[r2SCAN+rVV10 with HSE06 band edges] tetragonal MoO2(100) on top of tetragonal Cu2CdSnS4(103) (remark: this method failed a lab check: a barrier's change between two metals on one substrate): Schottky barrier height for electrons = 0.541 eV, Schottky barrier height for holes = 0.529 eV
[r2SCAN+rVV10 with HSE06 band edges] Fm-3m Ir2P(111) on Fm-3m CaF2(111) (remark: this method failed a lab check: a barrier's change between two metals on one substrate): Schottky barrier height for electrons = 3.70 eV, Schottky barrier height for holes = 5.79 eV
[r2SCAN+rVV10 with HSE06 band edges] NiSi2(111)/1L-WS2 junction (remark: this method failed a lab check: a barrier's change between two contacts, against spectra): Schottky barrier height for electrons = 0.773 eV, Schottky barrier height for holes = 1.29 eV
[r2SCAN+rVV10 with HSE06 band edges] Cr(100)/1L-MoSe2 junction (remark: this method failed a lab check: a barrier's change between two contacts, against spectra): Schottky barrier height for electrons = 0.671 eV, Schottky barrier height for holes = 1.13 eV
[r2SCAN+rVV10 with HSE06 band edges] face-centered cubic Pt(111) on top of tetragonal GeO2(100) (remark: this method failed a lab check: a barrier's change between two metals on one substrate): Schottky barrier height for electrons = 0.621 eV, Schottky barrier height for holes = 3.13 eV
[r2SCAN+rVV10 with HSE06 band edges] tetragonal YSi2(001) on top of cubic CaS(100) (remark: this method failed a lab check: a barrier's change between two metals on one substrate): Schottky barrier height for electrons = 0.799 eV, Schottky barrier height for holes = 2.60 eV
[r2SCAN+rVV10 with HSE06 band edges] face-centered cubic Au(110) on top of M-LiTa3O8(110) (remark: this method failed a lab check: a barrier's change between two metals on one substrate): Schottky barrier height for electrons = 0.981 eV, Schottky barrier height for holes = 3.92 eV
[r2SCAN+rVV10 with HSE06 band edges] Fm-3m TiC(100) on Pnma MoO3(100) (remark: this method failed a lab check: a barrier's change between two metals on one substrate): Schottky barrier height for electrons = 0.278 eV, Schottky barrier height for holes = 2.93 eV
[r2SCAN with HSE06 band edges] Er on InAs(001) (remark: this method failed a lab check: a barrier's change between two contacts on one III–V crystal; this method failed a lab check: a barrier's change between two nitrides or other such compounds on Si or Ge; 4f levels left out): Schottky barrier height for electrons = -0.734 eV, Schottky barrier height for holes = 0.983 eV
[r2SCAN+rVV10 with HSE06 band edges] ZrN(100)/1L-antimonene junction (remark: the sheet didn't stay whole; this method failed a lab check: a barrier's change between two contacts, against spectra): Schottky barrier height for electrons = 0.565 eV, Schottky barrier height for holes = 0.904 eV
[r2SCAN+rVV10 with HSE06 band edges] delafossite PtCoO2(01-12) on top of scheelite-type CaWO4(112) (remark: this method failed a lab check: a barrier's change between two metals on one substrate): Schottky barrier height for electrons = 1.44 eV, Schottky barrier height for holes = 4.14 eV
[r2SCAN with HSE06 band edges] SiGe(110) contacted by Os: Schottky barrier height for electrons = 0.538 eV, Schottky barrier height for holes = 0.496 eV